Si (Fd$\bar{3}$m, #227), Au_Si at the 30° Shockley partial, Burgers vector 1/6⟨112⟩, line along ⟨110⟩, glide plane (111), core structure: glide set, with its core atoms paired along the line, one defect per 15.4 Å of line by r²SCAN → distance between gold and its closest atom in the bulk, charge 0 2.42 Å, Löwdin partial charge of Au in the bulk for the 0 charge state 0.69 e, Hirshfeld μ(Au), bulk site, charge state 0 0.56 μB, ΔV$_{rel}$ (bulk, q = 0) 3.2 Å³